Task: estimate the PET-OMAD-S (machine-learned potential) result for MgHfZn4 [#191].
Answer: formation enthalpy -0.21 eV atom⁻¹

Task: estimate the GFN1-xTB (tight binding) result for WMo3S8 [#187] (remark: doubtful: it relaxed to a cell whose proportions differ from the given one's by over 8%; without LO-TO splitting).
Answer: highest-frequency Γ mode without LO–TO splitting 444 1/cm

Task: estimate the PET-OMat-S (machine-learned potential) result for GaAlBAs3 [P3m1] (at 10 GPa).
Answer: direction-averaged lattice contribution to the thermal conductivity at 300 K 17.46 W/mK, phonon thermal conductivity perpendicular to the c-axis at 300 K 21.44 W/mK, κ_L along the c axis at 300 K 9.506 W/mK and average lattice thermal conductivity of the isotopically pure crystal at 300 K 17.67 W/mK

Q: What does PBEsol give for Na2InSbI5Br [#1]?
A: The formation enthalpy is -0.92 eV atom⁻¹.

Task: estimate the HSE06 result for In2Al3P4Sb [#160] (+2% biaxial strain in the (11-20) plane, other dimensions held).
Answer: min. optical phonon freq. at Γ (imag. as negative) 45.14 1/cm

Q: What does HSE06 give for ZrAgCd2 [#123]?
A: The near-Fermi-level density of states (DOS, window half-width ≈ 0.2 eV) is 0.801 states/eV per atom and the mean Fermi speed is 4.385 10⁵ m/s.

Task: estimate the LDA result for KLiB2O4 [#82] (remark: doubtful: it includes the strain energy of another functional's geometry).
Answer: formation enthalpy -2.46 eV atom⁻¹

Task: estimate the HSE06 result for BeHgZn3S3Te2 [#8].
Answer: calculated band gap 1.32 eV

Task: estimate the RS-DDH result for InB3N4 [P-43m].
Answer: calculated band gap 4.83 eV

Q: What does mBEEF give for γ-GeSi2N4?
A: The volume per atom is 8.7 Å3/atom.

Q: What does HSEsol give for TaTi2SiC4 [#156]?
A: The near-Fermi-level density of states (DOS, window half-width ≈ 0.2 eV) is 0.204 states/eV per atom, the G_VRH is 69.90 GPa, the Hill-averaged Young's modulus is 188.3 GPa, the elastic constant C11 is 331.3 GPa, the elastic constant C12 is 141.8 GPa and the elastic constant C13 is 144.5 GPa.

Task: estimate the LDA result for HfZrGe [#129].
Answer: near-Fermi-level density of states (DOS, window half-width ≈ 0.2 eV) 0.551 states/eV per atom

Task: estimate the HSE12s result for Cr3N [P6322].
Answer: min. optical phonon freq. at Γ (imag. as negative) -317.9 1/cm

Q: What does SevenNet-0 (machine-learned potential) give for Cd3HgS2Se2 [#160]?
A: The volume per atom is 28.3 Å3/atom.

Task: estimate the r2SCAN-L result for TiV3C4 [#25].
Answer: near-Fermi-level density of states (DOS, window half-width ≈ 0.4 eV) 0.618 states/eV per atom

Q: What does PBEsol give for Cd3Se2Te [C222] (remark: without LO-TO splitting)?
A: The highest-frequency Γ mode without LO–TO splitting is 181 1/cm.